Simulation summary

crystal	symmetry	method	shear modulus [GPa]	Young's modulus [GPa]	Poisson ratio	density [g/cm³]	hydrostatic bulk modulus [GPa]	universal anisotropy index	experiment
SnCuSc	#216	r2SCAN meta-GGA	61.2	151	0.23	6.34	94.0	0.01	-
AuAgPd2Mg4	#166	r2SCAN meta-GGA	32.6	87.5	0.34	7.65	92.0	2.8	-
Au2PdBa8	#12	r2SCAN meta-GGA	6.5	17.1	0.31	4.92	15.1	0.63	-
VTi5C3	#65	r2SCAN meta-GGA	119	298	0.25	4.72	199	0.23	-
CuNi3Ba2Si2	#156	r2SCAN meta-GGA	31.0	82.1	0.32	5.90	74.9	3.1	-
AuAg4La5	#123	r2SCAN meta-GGA	18.5	50.2	0.36	7.96	57.7	0.18	-
Ru3Sc2Si4	#15	r2SCAN meta-GGA	102	258	0.26	6.34	181	0.12	-
YAu2Al2	P4/nmm	r2SCAN meta-GGA	40.2	108	0.34	9.16	113	0.17	-
NbCl5 (niobium(V) chloride)	#14	r2SCAN+rVV10	7.6	19.0	0.24	2.86	12.3	0.85	NbCl5 (C2/m): density = 2.75 g/cm³ (given as specific gravity)
α-Hf2O(PO4)2	C2/m	r2SCAN meta-GGA	55.2	138	0.25	5.51	70.4	2.5	-
Pt2Sr3Si4	#12	r2SCAN meta-GGA	44.3	112	0.26	6.07	74.7	0.52	-
BiPd9Zr2	#123	r2SCAN meta-GGA	63.6	169	0.33	11.4	164	0.18	-